Simulation summary

Crystal  Symmetry  System  Theory  Long-wave refractive index by DMFT
VO  Pmmn  -  r2SCAN+DMFT at 600 K with no U on the anions, paramagnetic, at long wavelengths  2.308
LiCa3OsO6  R-3c  double counting: following, kelvin: 600, wavelength: 200  r2SCAN+DMFT at 600 K with no U on the anions, paramagnetic, at long wavelengths  2.66